Calculated properties

Experimentally, Cu (Fm-3m) has a mean surface energy of 1.6 J/m² (just below melting point, approximate). PBE+D3(BJ) predicts that the Cu (1 1 0) surface (18.9-Å-thick slab) (remark: doubtful: it includes the strain energy of another functional's geometry) has a surface energy σ of 2.49 J/m².
MACE-MPA-0+D3(BJ) (machine-learned potential) gives the NbN (1 1 0) surface [I41md, No. 109] (4.1-Å-thick slab) a surface energy σ of 3.23 J/m².
PBEsol predicts that the ordered Ta0.5Nb0.5N (1 0 0) surface [Imm2, No. 44] (4.3-Å-thick slab) has a surface energy σ of 3.80 J/m².
PBEsol predicts that the ordered Na0.5Li0.5Cl (1 1 0) surface [P4/mmm, No. 123] (13.4-Å-thick slab) has a surface energy σ of 0.13 J/m².
PET-OMat-S (machine-learned potential) gives the Pd2Zn (0 1 0) surface [Pnma, No. 62] (8.4-Å-thick slab) a surface energy σ of 1.28 J/m².
PBEsol gives the (100) surface of WGe2 [I4/mmm] (8.3 Å film) a surface energy σ of 2.17 J/m².
PET-MAD-S 1.6 (machine-learned potential) gives the BaSi2 (1 1 0) surface [I41/amd, No. 141] (8.3-Å-thick slab) a surface energy σ of 0.61 J/m².
r²SCAN predicts that the B3NP2 (1 0 0) surface [Imm2, No. 44] (7.5-Å-thick slab) has a surface energy σ of 1.21 J/m².
BLYP predicts that the YScN2 (1 1 0) surface [P4/mmm, No. 123] (11.8-Å-thick slab) (remark: doubtful: it includes the strain energy of another functional's geometry) has a surface energy σ of 0.70 J/m².
PET-OMat-S (machine-learned potential) predicts that the TiVO4 (0 1 0) surface [Cmmm, No. 65] (6.4-Å-thick slab) has a surface energy σ of 0.36 J/m².
Stillinger-Weber (force field) predicts that the ordered ZnS0.5Se0.5 (11-20) surface [R3m, No. 160] (7.8-Å-thick slab) has a surface energy σ of 1.04 J/m².
r²SCAN+rVV10 predicts that the BaHgPb (0 0 1) surface [C2/m, No. 12] (18.3-Å-thick slab) (remark: doubtful: it includes the strain energy of another functional's geometry) has a surface energy σ of 0.58 J/m².
PBE gives the TiTaSi2 (1 0 0) surface [Immm, No. 71] (5.3-Å-thick slab) (remark: doubtful: it includes the strain energy of another functional's geometry) a surface energy σ of 1.98 J/m².
RPBE predicts that the (010) surface of Ga2Al2P3As [Cm] (9.8 Å film) (remark: doubtful: it includes the strain energy of another functional's geometry) has a surface energy σ of 0.57 J/m².
r²SCAN predicts that the BaNiS2 (1 0 0) surface [P4/nmm, No. 129] (8.7-Å-thick slab) (remark: doubtful: it includes the strain energy of another functional's geometry) has a surface energy σ of 0.70 J/m².
LDA gives the Zr2NbCN2 (0 1 0) surface [Imm2, No. 44] (9.1-Å-thick slab) (remark: doubtful: it includes the strain energy of another functional's geometry) a surface energy σ of 1.78 J/m².
WC predicts that the TaNiAl2 (1 0 0) surface [I-4m2, No. 119] (3.7-Å-thick slab) (remark: doubtful: it includes the strain energy of another functional's geometry) has a surface energy σ of 1.85 J/m².
PBE gives the Ag2GeO3 (1 0 0) surface [Pmmn, No. 59] (6.1-Å-thick slab) (remark: doubtful: it includes the strain energy of another functional's geometry) a surface energy σ of 0.50 J/m².
When the (10-10) surface of SiO2 (P3221) is measured, the surface energy is 1 J/m² (quartz, single crystal, (10-10) face). PET-OMAD-S+D3(BJ) (machine-learned potential) predicts that the (10-10) surface of α-quartz SiO2 [P3221] (7.1 Å film) (remark: doubtful: the cell's symmetry or starting geometry may have kept it from a lower structure) has a surface energy σ of 2.74 J/m².
PET-OMat-S (machine-learned potential) predicts that the (11-20) surface of WMoN2 [P63/mmc] (4.3 Å film) has a surface energy σ of 2.32 J/m².
Experimentally, Ge (Fd-3m) has a surface energy of 1.06 J/m² ((111) face). SevenNet-0 (machine-learned potential) predicts that the simple cubic Ge (1 1 1) surface [Pm-3m, No. 221] (4.6-Å-thick slab) has a surface energy σ of 0.46 J/m².
PET-MAD-S 1.6 (machine-learned potential) gives the LaAl4 (1 0 0) surface [I4/mmm, No. 139] (6.5-Å-thick slab) a surface energy σ of 1.04 J/m².
LDA predicts that the (100) surface of NiAl2 [C2/m] (6.3 Å film) (remark: doubtful: it includes the strain energy of another functional's geometry) has a surface energy σ of 1.79 J/m².
r²SCAN+rVV10 gives the CoRhAl2 (1 1 0) surface [P4/mmm, No. 123] (8.3-Å-thick slab) (remark: doubtful: it includes the strain energy of another functional's geometry) a surface energy σ of 2.43 J/m².